DFT results

Compound; System; Method; Remark; Binding energy Eb of the molybdenum 3d5/2 level with respect to the Fermi energy after calibration to one experimental line [eV]; Mo 3d5/2 chemical shift referenced to the substrate's own Mo 3d5/2 line [eV]
bare Mo(110) surface; "surface Mo atom (bonded to 10 Mo, and to Cl of the adsorbate; 0.1 Å above the adsorbate-free surface's top heavy atom; one of 7 alike) beside the adsorbed product of the step MoCl4* → MoCl3* + Cl* (earlier: MoCl5 dissociates at its bond to Cl), 0.89 nm⁻² coverage"; PBEsol ΔSCF on r²SCAN+rVV10 geometries; "its lab check passed, but had no case like this; the product may have lower forms"; 227.74; -0.16